{"formula": "N_O near the a-HfO2/a-InGaZn4O7 interface", "case": "4.0 Å from interface 2 in a-InGaZn4O7, coordinated by 1 Ga and 2 Zn", "xc": "HISS", "remark": "one site in one model; a metastable level in HSE06; the glass itself may hold the carrier; includes a wider rearrangement of the stack; not converged with the cell's size; an unsure charge correction; the same calculation in HSE06 missed its lab check", "thermodynamic transition level ε(+5/+4) relative to the valence band maximum of amorphous InGaZn4O7 [eV]": 2.74}